DFT results

With PBE+D3(BJ), we obtain for W4S3Se5 (Cm) (Cm ordering, 45% unlike pairs) a relative energy vs. the Cm ordering with 50% heteroatomic pairs of 1.213 meV per atom. With LDA, we obtain for In3As2Sb (Cm) (remark: doubtful: it includes the strain energy of another functional's geometry) a relative energy vs. the Cm ordering with 50% heteroatomic pairs of 5.440 meV per atom.